DFT results

[WC] HgZnS2 in #186: computed smallest direct gap = 0.491 eV
[DFT-PBE] K6TaNbO16 in #5, under biaxial strain of -3% in the (001) plane, other dimensions fixed: energy relative to the unstrained cell = 8.864 meV/atom, mean in-plane stress, positive in tension = -2.765 GPa
[PET-MAD-S 1.6 (machine-learned potential)] Mg2Cd4S3Se3 in #156, P = 2 GPa: volume = 25 Å³/atom
[DFT-r2SCAN] SnSi5C6 in #156, P = 3 GPa: hole mass (harmonic mean over directions) = 0.606 m_e
[GFN1-xTB (tight binding)] W4S3Se4Te in #8, -1.6% uniaxial strain parallel to [010]: hole mass (harmonic mean over directions) = 1.290 m_e, energy relative to the unstrained cell = 2.965 meV/atom, uniaxial stress, positive in tension = -3.351 GPa
[DFT-r2SCAN] Na6SbPTe8 in #38: volume = 32 Å³/atom
[rev-vdW-DF2] monoclinic sodium azide, P = 3 GPa: mean electron mass = 1.09 m_e
[DFT-PBEsol] Hf2SnGeO8 in Cmmm, -0.5% biaxial strain in the (001) plane: hole mass (harmonic mean over directions) = 1.702 m_e, energy relative to the unstrained cell = 0.796 meV/atom, mean in-plane stress, positive in tension = -1.875 GPa